Simulation summary

r2SCAN predicts that Ni₄CuAl₃ [P4/mmm] has a volume per atom of 12 Å^3/atom.

r2SCAN gives CaRh₆Sb₄ [P6̄m2] an average atomic basin volume of calcium from Bader analysis of 13.5 Å^3, an average atomic basin volume of rhodium from Bader analysis of 18.2 Å^3 and an average atomic basin volume of antimony from Bader analysis of 19.1 Å^3.